Simulation summary

Compound; Case; Method; Remark; Result
TaO(OH)2-OTaO(OH)2 + HF2⁻ + NH4⁺ reaction (aqueous, Ta-O cleavage, Ta2O5 cluster model); 3 further explicit waters, etchant at 1 mol/L, its parts already together, a path on which the metal first binds the new group; ωB97M-V/C-PCM//B3LYP-D4; "this method missed its lab check; the vibrations don't confirm a saddle; includes the metal's uptake of water; the metal may hold too few waters; forms with a further bridge, which can be much lower, were left out"; free energy of the second transition state (formation of the Ta–F bond) relative to the isolated reactants at 25 °C -152.3 kJ mol⁻¹
Te-site-doped ZnTe (F-43m) with 2.8×10²⁰ Br atoms per cm³ (1.56% of that sublattice); periodic array of neutral dopants, at the undoped r2SCAN+rVV10 lattice, no spin-orbit coupling; LAK on r²SCAN geometries; the same calculation in HSE06 missed its lab check; "Moss–Burstein shift from rigid-band filling of the pure host to the same electron concentration 0.435 eV; optical effective mass for the same electron doping modeled by a rigid Fermi-level shift in the undoped host 0.234 m0; bare plasma frequency ωp of the pristine host under rigid-band n-type doping to the same carrier density 1.28 eV"